## Sn2SSe [R-3m]
PET-OMat-S (machine-learned potential) results
V/N: 26.4 Å3/atom

## Cs2GeCl3I3 [R3m], +1.5% uniaxial strain along [0001]
HSE06 hybrid DFT results
theoretical smallest direct gap: 1.091 eV

## HfNb5C5 [Cm]
PET-OMat-S (machine-learned potential) results
lowest optical phonon frequency at Γ (imaginary shown as negative): 159.5 cm-1

## BaGa2HfO6 [I-42m, no. 121]
optB86b-vdW results
harmonic average of the effective mass of holes over crystal directions: 1.041 m₀